First-principles data

## Cu2Ga2Se3S [C2], at 300 K
DFT (r2SCAN) results
ω at 50% κ_ph accumulation: 30 1/cm
ω at 90% κ_ph accumulation: 68 1/cm